Calculations on a sheet of BiSbS$_2$Te with HSE06@PBE yield a conduction band minimum below the vacuum level of 4.6 eV.
Calculations on the (010) face of monoclinic SnGe$_2$N$_4$ (#11) (t$_{film}$ = 4.8 Å) with r2SCAN meta-GGA yield a mean NN distance of 1.829 angstrom, a distance between the top and bottom atomic planes of the slab of 3.916 angstrom and a shortest interatomic distance of 1.726 angstrom.
With MEAM (force field), we obtain for the (111) face of awaruite (FeNi$_3$) (t$_{film}$ = 6.0 Å) a surface energy γ of 1.9 J/m^2.
Calculations on orthorhombic IrPtGe$_2$ (#31) with DFT (PBEsol) yield a V/N of 16 Å³ per atom.
Calculations on the (110) face of gallium(III) arsenide (t$_{film}$ = 14.3 Å) with r2SCAN meta-GGA yield a surface energy γ of 0.7 J/m^2. When it is measured, the surface energy is 0.86 J/m² (zinc-blende, (110) face).
With PBE+D3(BJ), we obtain for a sheet of TaMoSe4 (Pmmn) (2 layers) a cleavage energy E$_{cl}$ of 0.6 J/m^2.
With PBE+D3, we obtain for orthorhombic Bi$_2$S$_2$BrCl (#31) an electron effective mass m* of 0.44 m0.
With DFT (PBEsol), we obtain for Sn substituting for In in chalcopyrite CuInSe2 (I-42d) (under +1.5% of biaxial strain in the (001) plane, 12.5% Sn) a cell length a of 5.849 angstrom, a lattice parameter c of 11.43 angstrom, an average distance from the dopant site to its 4 nearest neighbors of 2.725 angstrom and a relative change in mean atomic volume of 0.589 %.
With DFT-LDA, we obtain for the (001) face of rock-salt zinc(II) oxide (#225) (t$_{film}$ = 4.3 Å) (remark: doubtful: it includes the strain energy of another functional's geometry) a surface energy γ of 1.0 J/m^2.
Calculations on Ni substituting for Co in Heusler FeCo2Ge (Fm-3m) (1 in 16) with DFT (PBE) yield a mean density of states in a window of roughly ±0.4 eV centred on E$_F$ of 0.774 states/eV per atom, a spin polarisation in the vicinity of the Fermi level of -46.57 %, a M$_{tot}$ per cell of 43.2 Bohr magnetons and a highest spin magnetic moment among all atomic sites of 2.869 Bohr magnetons.
With DFT (PBE), we obtain for a substitutional Se impurity at the As site (next to 1 Al and 3 In) in monoclinic In$_2$GaAl$_2$As$_5$ (#8) (on 1 of 15 sublattice sites) (remark: doubtful) a ΔE$_{sub}$ of 0.0 eV.
Calculations on BaHf3O6 (R3m) with DFT (PBE) yield a mean density of states in a window of roughly ±0.4 eV centred on E$_F$ of 0.431 states/eV per atom.
With r2SCAN meta-GGA, we obtain for the (100) face of vanadium dioxide(B) (#12) (t$_{film}$ = 11.5 Å) a net magnetization of 0.3 Bohr magnetons per atom.
Calculations on the (11$\bar{2}$0) face of rhombohedral lithium selenogallate (#160) (t$_{film}$ = 4.1 Å) with MS2 yield a VBM depth below vacuum of 6.5 eV.
With DFT (PBEsol), we obtain for a neutral H interstitial defect in hexagonal titanium (#191) (simulation box of 36 atoms) a largest displacement magnitude among host-lattice atoms of 0.072 angstrom.
With DFT (PBEsol), we obtain for trigonal In$_2$GaP$_2$As (#156) a computed HOMO-LUMO energy gap ΔE$_{HL}$ of 0.043 eV.